Calculated properties

PET-MAD-S 1.6 (machine-learned potential) run on Rb2MgCl2Br2 (I4/mmm) finished: V/N = 30.8 A^3/atom
HSE06 run on Na2HgSnSe4 (I-4, #82), (100) facet, 16.8 Å film finished: calculated minimum direct energy gap = 2.195 eV
HSE06 run on awaruite (Ni3Fe) finished: calculated bandgap energy = 0.00 eV
PBEsol run on In3Sn (Pm-3m, #221), neutral In-site vacancy, 32-atom cell (remark: doubtful) finished: electronic density of states near the Fermi level (within about 0.4 eV) = 0.523 states/eV per atom
r²SCAN run on RuNiAl12 (Amm2, #38), neutral Ni self-interstitial, 28-atom cell, from the pure elements finished: ΔEf = -0.75 eV
LDA run on Ti4InSbN2 (P-6m2, #187), neutral In-site vacancy, 32-atom cell, from the pure elements (remark: doubtful: it includes the strain energy of another functional's geometry) finished: ΔEf = 2.43 eV
r2SCAN+SOC run on Ta2Nb4As3P3 (Imm2) finished: electronic density of states near the Fermi level (within about 0.4 eV) = 0.210 states/eV per atom
r2SCAN+SOC run on Hf2Ti2BiSb (I4mm, #107), (100) facet, 5.9 Å film finished: electronic density of states near the Fermi level (within about 0.2 eV) = 1.237 states/eV per atom
MACE-MPA-0 (machine-learned potential) run on Co2CuAl4 (I4/mmm), (110) surface, 9.8 Å film finished: surface energy per unit area = 1.43 J m⁻²
r2SCAN+SOC run on PdAu4In2 (Cmmm), neutral In-on-Au antisite (site 2 of 2), 28-atom cell, from the pure elements (remark: doubtful: it includes the strain energy of another functional's geometry) finished: ΔEf = 0.13 eV
PET-OMat-S (machine-learned potential) run on Zr3NbN4 (R-3m) finished: heat of formation = -1.60 eV atom⁻¹
MACE-MPA-0 (machine-learned potential) run on Y3Ir2NiAl3 (P-62m, #189), (10-10) facet, 12.0 Å film finished: surface energy per unit area = 1.36 J m⁻²
r²SCAN run on Y6Zn3Si2Ge (C2/m, #12) finished: electronic density of states near the Fermi level (within about 0.4 eV) = 0.470 states/eV per atom, isotropic shear modulus μ (Hill approximation) = 35.47 GPa, VRH-averaged elastic modulus E = 91.55 GPa, ΔE_mix vs. P4/mmm Y2ZnSi and P4/mmm Y2ZnGe = 0.040 meV/atom, polycrystalline Poisson's ratio ν (Hill average) = 0.290, polycrystalline longitudinal sound velocity = 4.720 km s⁻¹
PET-OMat-S (machine-learned potential) run on Li2AgMnCl6 (P1, #1), neutral Cl self-interstitial, 30-atom cell, from the pure elements finished: ΔEf = 0.88 eV
PET-OMat-S (machine-learned potential) run on YFe2SiP (I4mm), Pt substituting for Fe, 1 in 10 finished: ΔE_sub = -0.37 eV
PET-OMat-S+D3(BJ) (machine-learned potential) run on In2Ga6Se7S (Cm) finished: bulk modulus K = 29 GPa
HSE06 run on Hf3VC2As2 (P3m1, #156), neutral interstitial H atom, 32-atom cell finished: electronic density of states near the Fermi level (within about 0.4 eV) = 0.302 states/eV per atom
AM05 run on Ni2Au3CuSn6 (P-31m, #162), (11-20) facet, 10.7 Å film finished: vacuum work function = 4.16 eV
r²SCAN run on ordered Hf0.5Ti2.5NbN4 (I4/mmm, #139), Ti-site vanadium (site 1 of 2), 1 in 10 finished: electronic density of states near the Fermi level (within about 0.4 eV) = 0.436 states/eV per atom, electron spin polarization in an energy window around EF = -2.39 %, total spin magnetic moment of the cell = 0.930 μB, largest single-site spin moment (m_max) = 1.681 μB
r2SCAN+rVV10 run on K3ScF6 (C2/m, #12) finished: calculated bandgap energy = 7.46 eV
HISS+SOC run on RuNi2Ga3 (P4/mmm, #123) finished: calculated bandgap energy = 0.00 eV
PET-OMat-S (machine-learned potential) run on CoNi2Cu2Al5 (P4mm, #99) finished: bulk modulus K = 142 GPa
mBEEF run on Mg3Pr (Fm-3m) finished: largest single-site spin moment (m_max) = 2.297 μB
HSE06 run on SrNbO3 (R-3c), neutral Nb vacancy, 40-atom cell, from the pure elements (remark: doubtful: it includes the strain energy of another functional's geometry) finished: ΔEf = 0.76 eV